Simulation summary

Formula & Space group & System & Theory & Remark & Result & experiment \\
\hline
delta′-NbN & #194 & +0.8% biaxial strain in the (0001) plane & PBEsol & - & lowest optical phonon at the zone centre (negative if imaginary) 168.7 cm⁻¹ & - \\
SnS2 & I-42d & - & PBE+D3(BJ)+SOC & doubtful: it includes the strain energy of another functional's geometry & energy relative to the Fd-3m structure 107.7 meV/atom & - \\
InCu$_7$O$_4$ & #10 & -3% uniaxial strain along [001] & PBE & - & mean electron effective mass 0.22 electron masses & - \\
Ba2ZrPbO6 & Fm-3m & +2% biaxial strain in the (111) plane & HSE06@PBE & - & calculated band gap 3.71 eV & - \\
Fe2CoPtNi4 & Pmmm & +1.5% shear strain between [100] and [010] & PBEsol & - & mean distance to the nearest neighbour 2.461 Å; shortest distance from Pt to its first shell of neighbours 2.510 Å; longest distance from Pt to its first shell of neighbours 2.583 Å & - \\
MgSc$_2$O$_4$ & #227 & - & PW91 & - & formation energy -3.39 eV per atom & - \\
Si$_3$GeO$_8$ & #3 & - & revPBE & - & calculated band gap 4.36 eV & - \\
rutile HfO$_2$ & - & - & SevenNet-l3i5+D3(BJ) (machine-learned potential) & - & formation energy -3.59 eV per atom & HfO2 (monoclinic, P21/c): formation enthalpy = -1113 kJ/mol (298 K) \\